Simulation summary

Formula; System; Method; Remark; Lowest unoccupied level of the slab (after the step, with any gaseous product gone, relative to vacuum) [eV]
GaP(110), otherwise clean; "reaction H2(g) + CH3* → H* + CH4(g) (exchange with a surface group; the molecule's H atom bonds to the surface group's C atom, and the rest of the molecule stays on the surface) at a surface Ga atom, a neighbouring P is H-terminated, 1.25 nm² supercell"; HSE06-D3(BJ)//r2SCAN+rVV10; its k-points omit Γ, so the gap may be too wide; -3.58
β-Si3N4(0001) with 6.0 NH2 and 6.0 NH per nm²; etch step (*N)2(*NH)Si(CF3) + HF(g) → (*N)2(*NH)SiF + CHF3(g) (HF replacing CF3), 1.50 nm² cell; HSE06-D3(BJ)//r2SCAN+rVV10; -; -0.74
(101) face of α-cristobalite (SiO2) bearing 4.9 single silanols (≡Si–OH) per square nanometre; "reaction Al-O-H* + ZrCl4 → Al-O-ZrCl3* + HCl (next cycle's ligand exchange; following O-H* + AlMe3 → O-AlMe2* + CH4 and then O-AlMe2* + H2O → O-AlMe(OH)* + CH4 and then O-AlMe(OH)* + H2O → O-Al(OH)2* + CH4; the grafted Al is bonded to one O and one OH of the surface), slab area 1.63 nm² per cell"; HSE06-D3(BJ)//r2SCAN+rVV10; the starting surface has a lower form; -3.03